DFT results

With HSE06, we obtain for NaPaGeO<sub>5</sub> (C2/c) a calculated band gap of 5.3 eV. With HSE06, we obtain for CrIrTe<sub>4</sub> (C2/m) a calculated band gap of 0.0 eV. Calculations on YZr<sub>9</sub>O<sub>20</sub> (P1) with HSE06 yield a calculated band gap of 2.2 eV. Calculations on Pt<sub>2</sub>GeSi<sub>2</sub> (P2<sub>1</sub>/m) with HSE06 yield a calculated band gap of 0.0 eV.